Computed values

DFT (PBEsol) run on K2CaZnSTe2 (space group Cm) finished: me* = 0.25 m0
OFR2 run on Sr3GeO (space group No. 74) finished: me* = 0.14 m0
DFT (PBEsol) run on MgCdZn2Te3S (space group No. 8) finished: me* = 0.11 m0
DFT (r2SCAN) run on Al2PSbO8 (space group No. 65) finished: me* = 0.36 m0
DFT (PBEsol) run on Be2Cd3SeS4 (space group Cm) finished: me* = 0.20 m0
AM05 run on Ga5P2As3 (space group No. 44) finished: me* = 0.06 m0
DFT (r2SCAN) run on Sr4OSe3 (space group No. 47) (remark: doubtful) finished: me* = 0.47 m0
DFT (r2SCAN) run on Mg6Te5S (space group Pm) finished: me* = 0.26 m0
DFT (r2SCAN) run on In2GaAlSe4 (space group No. 5) (remark: doubtful) finished: me* = 0.36 m0
mBJ run on K2H6GeO6 (space group R-3) finished: me* = 0.58 m0
mBEEF run on Ca4Cl3FAt4 (space group No. 121) finished: me* = 0.30 m0
r2SCAN+D3(BJ)-ATM run on Fr2Li3I4Br (space group C2/m) finished: me* = 0.31 m0
DFT (PBEsol) run on LiCa4Ga3N6 (space group Im-3m) finished: me* = 0.25 m0
GAM run on NaLi2AsBr6 (space group R-3) (remark: doubtful) finished: me* = 0.92 m0
HSE06+D3(BJ) run on W2SeS2Te (space group No. 1) finished: me* = 0.41 m0
MS-B86bl run on Cd2HgMgTe4 (space group No. 25) finished: me* = 0.08 m0
r2SCAN+D3(BJ) run on Al4TeSeS2 (space group R3m) finished: me* = 0.50 m0
DFT (r2SCAN) run on K3Al2GaSb3H3 (space group No. 8) finished: me* = 0.31 m0
EV93 run on CsAuTe2Se (space group No. 15) finished: me* = 0.93 m0
DFT (PBEsol) run on ZnCd3S2Te2 (space group No. 42) finished: me* = 0.07 m0
mBJ run on Pb4CdTe3Se2 (space group No. 12) finished: me* = 0.21 m0
mBJ run on Pb3SrO4 (space group No. 65) (remark: doubtful) finished: me* = 0.22 m0
DFT (r2SCAN) run on Sc4AlN5 (space group No. 87) (remark: doubtful) finished: me* = 0.30 m0
DFT (r2SCAN) run on CsK3H3Br (space group No. 47) finished: me* = 0.75 m0